Simulation summary

1. PbHgSi2P4 (I-4): PET-OMat-S (machine-learned potential) (remark: doubtful: it relaxed to a cell whose proportions differ from the given one's by over 8%) enthalpy of formation 0.02 eV atom⁻¹
2. TaW2 (Fd-3m): MS-B86bl enthalpy of formation 0.08 eV atom⁻¹